When In5Ga3NAs7 [R3] is calculated with DFT (PBEsol), the energy of mixing ΔE_mix (reference states: Ga8NAs7 and In8NAs7, both in space group R3) is 40.82 meV per atom.